{"formula": "Hg2HfSe4", "sg": "I-4", "xc": "mBJ", "harmonic average of the effective mass of holes over crystal directions [m_e]": 1.001}
{"formula": "YScInN3", "sg": "C2/m", "case": "under 16 GPa pressure", "xc": "r²SCAN", "harmonic average of the effective mass of holes over crystal directions [m_e]": 0.564}
{"formula": "ordered Sn0.5Si0.5O2", "sg": "P321", "xc": "PBEsol", "harmonic average of the effective mass of holes over crystal directions [m_e]": 1.526}
{"formula": "Ga2Al3P4As", "sg": "R3m", "case": "at the lattice parameters of In2Al3P4As", "xc": "PBEsol", "harmonic average of the effective mass of holes over crystal directions [m_e]": 0.258}
{"formula": "Ga5InN6", "sg": "P3m1", "case": "(0001)-plane biaxial strain: -1%", "xc": "r2SCAN+rVV10", "harmonic average of the effective mass of holes over crystal directions [m_e]": 0.603, "ΔE vs. the undeformed cell [meV per atom]": 3.038, "mean in-plane normal stress in the tension-positive convention [GPa]": -4.141}
{"formula": "BaSrTi2O6", "sg": "Pmm2", "case": "+0.8% [001] uniaxial strain", "xc": "LDA", "remark": "doubtful", "harmonic average of the effective mass of holes over crystal directions [m_e]": 1.192}
{"formula": "brookite TiO2", "sg": "Pbca", "case": "-3% uniaxial strain along [001]", "xc": "GFN1-xTB (tight binding)", "remark": "doubtful", "harmonic average of the effective mass of holes over crystal directions [m_e]": 2.216, "experimental value": "unstrained TiO2 (anatase, I41/amd): hole mass = 0.8 m_e (298 K)"}
{"formula": "In7P5As2", "sg": "C2", "case": "48% unlike-species pairs, C2 ordering", "xc": "PBE", "harmonic average of the effective mass of holes over crystal directions [m_e]": 0.069}